rock salt titanium carbide, point defect Cr_Ti, Cr doping level: 12.5% | HISS | N(E) within ~0.4 eV of EF 0.186 states/eV per atom | spin polarization ratio near the Fermi energy 50.51 % | net spin magnetisation per cell 2.503 μ_B | largest on-site spin moment 2.476 μ_B
NiZn₂Ba₃O₆ (space group C2) | rigid-ion Morse (force field) | compression modulus 76 GPa
SnPb2Mg2Se2Te3 (space group Imm2) | HSE06 (remark: doubtful: the cell and its end members may not have kept one structure) | E_mix (ref. Pb₃Mg₂Se₂Te₃ and Sn₃Mg₂Se₂Te₃, both Immm) 1.236 meV atom⁻¹
Cu₄Ni₄Rh (space group I4/mmm), (1 0 0) surface, 7.6 Å thick film | HSE06 (remark: doubtful: the run may have ended in a false, metastable or unconverged electronic or spin state) | work function φ 4.22 eV